Calculated properties

r2SCAN meta-GGA predicts that Rh2Au6Ga3 in I4/mmm has a total magnetic moment per atom of 0.00 μB per atom.

r2SCAN meta-GGA predicts that Li5Mg3MoO8F in R3 has a rigidity modulus of 70 GPa and an E of 171 GPa.